Computed values

H2PO4⁻-mediated Al–O bond cleavage in the Al(OH)2(H2O)-OSi(OH)3 cluster model of aluminum silicate in aqueous solution, 3 additional explicit waters, etchant concentration 1 mol/L, via initial coordination of the entering group to the metal
functional: r²SCAN-D4/SMD//B3LYP-D4
remark: this method missed its lab check; includes the metal's uptake of water; the metal may hold too few waters; forms with a further bridge, which can be much lower, were left out
free energy of the pre-reaction complex with respect to the isolated reactants at 25 °C: -40.3 kJ mol⁻¹
relative Gibbs energy of TS1 (Al-O bond forming and H transfer, 25 °C, separated reactants taken as zero): -13.9 kJ mol⁻¹
free energy of intermediate 1 (bond not yet cleaved, new ligand other than water bound to the metal) at 25 °C with respect to the separated reactants: -69.0 kJ mol⁻¹
Gibbs free energy change at 25 °C from the separated reactants to the second intermediate, with the bond intact and a new non-water ligand on the metal center: -33.8 kJ mol⁻¹
ΔG(TS3, Al–O cleavage) vs. separated reactants at 25 °C: -25.0 kJ mol⁻¹
relative Gibbs energy of the post-reaction complex (25 °C, separated reactants as zero): -51.8 kJ mol⁻¹

clean RuAl(110) surface, surface Ru atom (bonded to 6 Al and 4 Ru, and to Sn of the adsorbate; level with the adsorbate-free surface's top heavy atom) beside reacted Sn(NMe2)4 (split into C6H18N3Sn (on Al and Ru) and C2H6N (on Al and Ru)), adsorption density 1.00 nm⁻²
functional: r²SCAN ΔSCF on r²SCAN+rVV10 geometries
remark: its lab check passed, but had no case like this; other products may be lower
Ru 3d5/2 BE shift from the substrate signal: 0.13 eV
Ru 3d5/2 XPS shift due to initial-state effects, measured from the substrate's own peak: 0.12 eV
final-state contribution to the Ru 3d5/2 core-level shift relative to the substrate peak: 0.01 eV

InGaZnO4 quenched into the amorphous state at 270 K ps⁻¹, Ga atom (bonded to 5 O; 2.98 Å from the defect) at an O vacancy (charge +2; the missing O was bonded to 1 In and 2 Ga; nearest metals Ga at 2.1 Å, In at 2.2 Å, Ga at 2.4 Å, Zn at 3.0 Å and Ga at 3.0 Å)
functional: DFT (r2SCAN)
remark: not checked against measurements; a learned potential made the glass; includes a lasting rearrangement of the glass; without the cell's charged background, about 0.2 eV higher per unit of positive charge; with the core hole its sign may differ
Ga 1s XPS binding energy shift (initial-state approximation) referenced to the mean of all Ga sites in the defect-free film: -0.14 eV
initial-state chemical shift of the Ga 1s XPS binding energy from the same atom's defect-free value: -0.03 eV

silicon (100) surface (2×1) whose dimers each carry one hydrogen atom and one OH group, with all the groups on the same side of the row, surface Si atom (bonded to 2 Si, and to N and F of the adsorbate; 2.9 Å below the adsorbate-free surface's top heavy atom) beside reacted NF3 (split into N (on Si) and 3 × F (on Si)), adsorption density 0.85 nm⁻²
functional: r²SCAN on r²SCAN+rVV10 geometries
remark: other products may be lower
Si Bader charge (ground state): 1.22 e
Bader atomic charge q(Si) in the core-hole final state, hole charge counted: 0.63 e

amorphous indium-zinc oxide (1:2 In:Zn), In atom (neighbours O at 2.10, 2.10, 2.12, 2.13, 2.37 and 2.52 Å; nearest metal In at 3.05 Å; 4.2 Å from the defect) at an O vacancy (charge +1; the missing O was bonded to 2 In and 2 Zn; nearest metals In at 1.8 Å, Zn at 2.0 Å, In at 2.6 Å, Zn at 3.0 Å and Zn at 3.0 Å)
functional: HSE06 on r²SCAN geometries
remark: not checked against measurements; a learned potential made the glass; this method's Ga and In couplings were 30 to 70% too small in two measured radicals; the isotropic part lacks core polarization; this form is never the stable one in HSE06
a_iso(¹¹⁵In): 16.5 MHz
A_min(¹¹⁵In) (hyperfine principal value of smallest magnitude): 15.1 MHz
¹¹⁵In hyperfine interaction along the principal axis of second-strongest coupling: 15.6 MHz
largest-magnitude eigenvalue of the In-115 hyperfine matrix: 18.7 MHz

scandium-doped AlN, hexagonal BN-like polymorph with planarity enforced, 25% cation-site doping, Al36Sc12N48 SQS supercell, one configuration, coherent with wurtzite (0001) at 0% biaxial strain
functional: r²SCAN+rVV10
average QTAIM atomic charge of Al: 2.52 e
average QTAIM atomic charge of Sc: 1.85 e
average QTAIM atomic charge of N: -2.35 e

CH3C(O)CHC(CH2)O(ads) → CH2C(O)CHC(CH2)O(ads) + H(ads) on the Ru(10-11) surface
functional: optB88-vdW//rev-vdW-DF2
remark: the same calculation in rev-vdW-DF2 missed its lab check
barrier height from the adsorbed reactant to the transition state: 0.36 eV

free-standing (101) slab of polar orthorhombic (Pca21) Hf0.5Zr0.5O2 with 8 cation layers, polarization along c, alternating Hf and Zr planes, 1 O per 37 Å² cell on each surface replaced by 2 F each
functional: r²SCAN on r²SCAN+rVV10 geometries
remark: not checked against measurements
bulk energy of the parent phase with respect to monoclinic P21/c bulk: 54.6 meV per cation

F2 adsorbed on Ge(100)-(2×1), with one Cl on each dimer atom, coverage 0.78 per nm², intact
functional: r²SCAN+rVV10
remark: at best metastable, as a reacted form is lower in r2SCAN+rVV10
slab deformation energy: 0.00 eV
adsorbate deformation energy: 0.01 eV
interaction energy of the deformed adsorbate and surface: -0.15 eV
nonlocal correlation contribution to the adsorption energy (dispersion): -0.07 eV
change in zero-point vibrational energy on adsorption: 0.01 eV
maximum adsorbate vibrational wavenumber (harmonic approximation): 901 cm^-1

monoclinic HfO2, interstitial B (B_{i}), total magnetization (μB): 1 for q = +2, 0 for q = +1, metastable minimum for q = +2
functional: DFT (r2SCAN)
remark: one charge is never the lowest (negative U); the host also self-traps holes; such barriers missed their lab check, and real ones can be far lower
classical hole-capture energy barrier from the crossing of the configuration-coordinate curves, initial charge +1: 0.20 eV
Marcus barrier height for hole trapping at the defect with charge +1: 0.18 eV

amorphous Si3N4 with 4.3 NH2 and 4.3 NH per nm², octylphosphonic acid adsorbed, 2.33 nm² cell
functional: optB88-vdW//r²SCAN+rVV10
remark: not checked against measurements; one patch of a glass that a learned potential made; the slab has a lower form
E_ads of the molecule (negative = bound): -2.02 eV

beta-Ga2O3 (C2/m), Ge–N defect pair (Ge_{Ga}–N_{O}), charge state 0, Ga site with 4 O neighbours at 1.84–1.87 Å and O site with 4 Ga neighbours at 1.87–2.07 Å
functional: DFT (r2SCAN)
remark: such values missed their lab check, which had only other elements
initial-state shift in Ga 2p core-electron binding energy (ΔCEBE) from its perfect-crystal value, for a single atom 2.5 Å from the defect center: -0.25 eV
Ga 2p binding-energy shift from the defect-free crystal in the initial-state approximation (average of 2 atoms 2.6 Å from the defect center): -0.27 eV
initial-state shift in Ga 2p core-electron binding energy (ΔCEBE) from its perfect-crystal value, for a single atom 3.2 Å from the defect center: 0.18 eV

bare (010) surface of NiSi (space group Pnma, b < a and b < c), Si atom (bonded to H and 3 C) of intact adsorbed SiHMe3, adsorption density 0.89 nm⁻²
functional: RPBE ΔSCF on r²SCAN+rVV10 geometries
remark: not checked against measurements; the thin slab distorts; the surface is metastable, as it has a lower form
core-level Si 2p3/2 binding-energy shift (relative to Si bonded to H and 3 C in gaseous SiHMe3, after adding the adsorbate-free surface's work function): -0.94 eV

rock-salt TiN (Fm-3m), Zr on Ti's site
functional: RPBE
remark: not checked against measurements
triply degenerate eigenvalue of the elastic dipole tensor (> 0 for dilatation of the crystal): 9.6 eV

a 5-atom Ta cluster on monolayer MoS2, unreacted with the surface
functional: r²SCAN+rVV10
remark: this method missed its lab check; rests on an intact structure that is metastable against reacting with the surface
energy of the heaped or upright form less the flat-lying form: -1.25 eV

W(110) (clean surface), MoCl5 adsorbed on a full inhibitor layer of benzaldehyde (bound by benzaldehyde → C7H5O* + ½ H2; 2.0 per nm²), surface cell area 1.48 nm²
functional: transition-state theory on r²SCAN+rVV10
remark: not checked against measurements; with estimated vibrations
Arrhenius desorption activation energy of the intact molecule at 400 °C: 2.31 eV
log10 of the prefactor of molecular desorption in s⁻¹ at 400 °C: 18.7
log10 of the molecular desorption rate constant in s⁻¹ at 250 °C: -3.6
log10 of the molecular desorption rate constant in s⁻¹ at 400 °C: 1.4
log10 of the molecular desorption rate constant in s⁻¹ at 550 °C: 4.5